Within PBEsol on r2SCAN+rVV10 geometries, Zr in place of Hf at the 180° domain wall on (010) in polar orthorhombic (Pca21) HfO2 (with the tetragonal pattern reversed and the polar layers in register, which is locally Pbca, charge 0, defect at (0, 0, 0) of the non-polar parent's cell, one defect per 53 Å² of wall, wall moving with oxygen crossing the cation plane) (remark: not checked against measurements) is found to have a barrier to the wall stepping through the defect in the more favorable direction of 0.806 eV, a harder-direction activation barrier for a domain-wall step across the defect of 0.812 eV, an overall barrier to wall passage through the defect, lower-barrier direction of 0.812 eV, an overall activation energy for the domain wall to cross the defect, harder direction of 0.813 eV and a domain-wall motion barrier without the defect, for the same wall area of 0.806 eV.
Within r2SCAN on r2SCAN+rVV10 geometries, a N-site vacancy defect within a 180° ferroelectric domain wall lying in the (11-20) plane of wurtzite AlN (armchair IDB, q = +1, 1 defect per 107 Å² of wall, rigid planar wall motion) (remark: not checked against measurements; uncorrected for its images' field, which can attract the wall) is found to have a barrier to the wall stepping through the defect in the more favorable direction of 1.838 eV, a harder-direction activation barrier for a domain-wall step across the defect of 1.838 eV, an overall barrier to wall passage through the defect, lower-barrier direction of 2.280 eV and an overall activation energy for the domain wall to cross the defect, harder direction of 2.305 eV.
Within r2SCAN+rVV10, Zr substituting for Ti at the 180° domain wall on (100) in tetragonal PbTiO3 (pseudomorphic to SrTiO3, q = 0, defect coordinates (0.5, 0.5, 0.5) referred to the non-polar parent structure, defect coverage of one per 65 Å² of wall, planar wall displacement) (remark: not checked against measurements) is found to have a barrier to the wall stepping through the defect in the more favorable direction of 0.224 eV, a harder-direction activation barrier for a domain-wall step across the defect of 0.224 eV, an overall barrier to wall passage through the defect, lower-barrier direction of 0.392 eV, an overall activation energy for the domain wall to cross the defect, harder direction of 0.392 eV and a domain-wall motion barrier without the defect, for the same wall area of 0.317 eV.
wurtzite AlN with C replacing N at the 180° domain wall on (21-30) (charge state -1, one defect per 82 Å² of an IDB* kinked every 2½ cells, wall step displacing the kinks, +2% biaxial strain perpendicular to the polarization) was studied in PBEsol on r2SCAN+rVV10 geometries (remark: not checked against measurements; uncorrected for its images' field, which can attract the wall), where its barrier to the wall stepping through the defect in the more favorable direction equals 0.597 eV, its harder-direction activation barrier for a domain-wall step across the defect equals 0.599 eV, its overall barrier to wall passage through the defect, lower-barrier direction equals 0.777 eV and its overall activation energy for the domain wall to cross the defect, harder direction equals 0.787 eV.
Within LDA on r2SCAN+rVV10 geometries, wurtzite ZnO with Co replacing Zn at the 180° domain wall on (21-30) (IDB* wall with one kink per 2.5 unit cells, moving by kink propagation, q = 0, wall area per defect 89 Å²) (remark: not checked against measurements; one structure has almost no gap) is found to have a barrier to the wall stepping through the defect in the more favorable direction of 0.550 eV, a harder-direction activation barrier for a domain-wall step across the defect of 0.552 eV, an overall barrier to wall passage through the defect, lower-barrier direction of 0.561 eV and an overall activation energy for the domain wall to cross the defect, harder direction of 0.562 eV.
Within r2SCAN+rVV10, Sc_Al–V_N pair at the 180° (10-10) DW in wurtzite-phase AlN (zigzag IDB*, defect charge +1 e, positions (0.333, 0.667, 0) and (0.333, 0.667, -0.5) in fractions of the non-polar parent unit cell, 1 defect/93 Å² of domain wall, wall constrained to stay flat while moving) (remark: not checked against measurements; uncorrected for its images' field, which can attract the wall) is found to have a barrier to the wall stepping through the defect in the more favorable direction of 3.065 eV, a harder-direction activation barrier for a domain-wall step across the defect of 3.372 eV, an overall barrier to wall passage through the defect, lower-barrier direction of 3.379 eV and an overall activation energy for the domain wall to cross the defect, harder direction of 3.604 eV.
F-doped 180° (010) domain wall (F on the O site) in the polar orthorhombic Pca2_1 phase of Hf0.5Zr0.5O2 (wall propagation by O passage through the cation plane, tetragonal mode flipped with zero polar-layer shift (local Pbca stacking), (001)-layered cations, defect charge +1, 3-fold O site at (0.25, 0.75, 0.25) of the nonpolar prototype cell, areal defect density 1/(53 Å²)) was studied in LDA on r2SCAN+rVV10 geometries (remark: not checked against measurements; uncorrected for its images' field, which can attract the wall), where its barrier to the wall stepping through the defect in the more favorable direction equals 0.804 eV, its harder-direction activation barrier for a domain-wall step across the defect equals 0.872 eV, its overall barrier to wall passage through the defect, lower-barrier direction equals 0.866 eV and its overall activation energy for the domain wall to cross the defect, harder direction equals 0.872 eV.
Ta in place of Hf paired with N in place of O at the 180° domain wall on (010) in polar orthorhombic (Pca21) Hf0.5Zr0.5O2 (cations ordered in alternating (001) layers, Pbca-type wall reversing the tetragonal pattern but keeping polar-layer registry, q = 0 complex involving a 3-coordinate O site, at (0, 0, 0) and (0.25, -0.25, 0.25) in the paraelectric parent cell, one per 53 Å² of wall, switching path with O going through the cation plane) was studied in LDA on r2SCAN+rVV10 geometries (remark: not checked against measurements), where its barrier to the wall stepping through the defect in the more favorable direction equals 0.787 eV, its harder-direction activation barrier for a domain-wall step across the defect equals 0.884 eV, its overall barrier to wall passage through the defect, lower-barrier direction equals 0.845 eV, its overall activation energy for the domain wall to cross the defect, harder direction equals 0.884 eV and its domain-wall motion barrier without the defect, for the same wall area equals 0.766 eV.